First-principles data

IrF5 (C2/c), (110) surface plane, top layer F, then F and F by r²SCAN+rVV10 → specific surface energy 0.2 J/m^2
hexagonal Ta2N (P-31m), (0001) surface plane, top layer half a layer of N, then 3 Ta by DFT (r2SCAN) → specific surface energy 2.8 J/m^2
ordered Sr0.5Ca0.5O2 (C2), (100) surface plane, top layer half a layer of O, then O by DFT (r2SCAN) → specific surface energy 1.3 J/m^2
LaTa3O9 (C2/m), (100) surface plane, top layer half a layer of O, then 2 O and Ta by DFT (r2SCAN) → specific surface energy 1.4 J/m^2
AuScSnSeS2 (Cmcm), (010) surface, ending in Sn over Au by DFT (r2SCAN) → specific surface energy 0.2 J/m^2
SrNiIn4 (Cmcm), (112) surface plane, top layer In, then Ni by DFT (r2SCAN) → specific surface energy 0.8 J/m^2
CsHSi2O5 (Pnma), (001) surface plane, top layer half a layer of H, then Cs by DFT (r2SCAN) → specific surface energy 0.4 J/m^2
LaMg2NbN4 (Pmn21), (110) surface plane, top layer La, then N by DFT (r2SCAN) → specific surface energy 1.1 J/m^2
BiTa3O9 (P21/m), (001) surface plane, top layer 2 O, then Bi by DFT (r2SCAN) → specific surface energy 1.0 J/m^2
BaSrZn2Sn2 (P-3m1), (10-10) surface plane, top layer Zn (out of ZnSn), then Sn (out of ZnSn) and BaSr by DFT (r2SCAN) → specific surface energy 0.7 J/m^2
CaAlO(BO3) (Ccc2), (130) surface plane, top layer O, then Ca (out of CaB), B (out of CaB), O and 3 O by DFT (r2SCAN) → specific surface energy 0.9 J/m^2
Cs4MnAs2S8 (P-1), (001) surface plane, top layer Cs, then 2 S by r²SCAN+rVV10 → specific surface energy 0.3 J/m^2